Calculations on YScGa2O6 (space group P-3m1) (+1.5% biaxial strain in the (10-10) plane) with DFT-r2SCAN yield a cell parameter along the c axis of 11.87 Å, a calculated density of 5.149 g cm⁻³, a mean NN distance of 1.995 Å, a min. Ga–1NN distance of 1.935 Å, a maximum distance from Ga to its first-shell neighbors of 1.971 Å and a lattice strain perpendicular to the (10-10) planes of -1.505 %.
With MEAM (force field), we obtain for Ni9FeMn2 (space group Cmmm, #65) a volume per atom of 11.3 Å3/atom.
With DFT-PBEsol, we obtain for Fe2OTe (space group R-3m, #166) (remark: not the ground state) a near-Fermi-level density of states (DOS, window half-width ≈ 0.2 eV) of 0.778 states/eV per atom, an avg. Fermi velocity vF of 2.702 10⁵ m/s, a spin polarization near EF of -51.30 % and a max. atomic spin moment ms of 2.891 μ_B.
With rev-vdW-DF2, we obtain for ordered W0.25Mo0.75S2 (space group Pmm2, #25) a volume per atom of 17.9 Å3/atom.
Calculations on ordered GaP0.5As0.5 (space group P3m1, #156) (at 3 GPa) with DFT-PBEsol yield a volume per atom of 20.6 Å3/atom.
With HSE06+D3(BJ)-ATM, we obtain for TiZrHf2O8 (space group C222, #21) (+1.2% biaxial strain in the (001) plane) a theoretical energy band gap of 4.65 eV.
Calculations on δ-TaN with DFT-r2SCAN yield a near-Fermi-level density of states (DOS, window half-width ≈ 0.2 eV) of 0.364 states/eV per atom and an avg. Fermi velocity vF of 10.29 10⁵ m/s.
With PET-OMat-S (machine-learned potential), we obtain for Ga3Ta2Hf3 (space group P63/mcm, #193) a volume per atom of 18.6 Å3/atom.
With DFT-PBE, we obtain for ordered PbTe0.5S0.5 (space group R-3m, #166) (-1.5% biaxial strain in the (0001) plane) a strain energy per atom of 3.062 meV atom⁻¹ and a mean in-plane normal stress in the tension-positive convention of -1.057 GPa.
With DFT-r2SCAN, we obtain for TaNbO5 (space group Pmn21) (-3% uniaxial strain along [001]) a lattice parameter a of 3.885 Å, a b-axis length of 3.950 Å, a cell parameter along the c axis of 12.59 Å, a calculated density of 6.082 g cm⁻³, a mean NN distance of 1.868 Å and a min. O–1NN distance of 1.776 Å.
With PBE+D3, we obtain for HgZn5S4Se2 (space group Cm) a harmonic average of the effective mass of holes over crystal directions of 0.392 m₀.
With DFT-PBEsol, we obtain for Sn3ZrSe8 (space group R-3m, #166) (remark: doubtful) a near-Fermi-level density of states (DOS, window half-width ≈ 0.4 eV) of 0.268 states/eV per atom.
With DFT-PBEsol, we obtain for Ru2Rh (space group Cmcm) a near-Fermi-level density of states (DOS, window half-width ≈ 0.2 eV) of 0.818 states/eV per atom.
With PET-OMAD-S (machine-learned potential), we obtain for Sn3TeSe3S2 (space group R3, #146) a Voigt–Reuss–Hill shear modulus of 15.78 GPa, an E_VRH of 39.15 GPa, a second-order elastic constant C11 of 94.99 GPa, a second-order elastic constant C12 of 29.12 GPa, a second-order elastic constant C13 of 11.79 GPa and a second-order elastic constant C33 of 16.03 GPa.
Calculations on Zn5MgO6 (space group P3m1, #156) (+0.8% biaxial strain in the (10-10) plane) with vdW-DF (remark: doubtful: the differences between the cells may be largely numerical noise or rounding) yield a conduction-band effective mass of 0.22 m₀.
Calculations on ZrHfSi8C10 (space group Cm, #8) with PET-OMat-S (machine-learned potential) yield a volume per atom of 11.5 Å3/atom.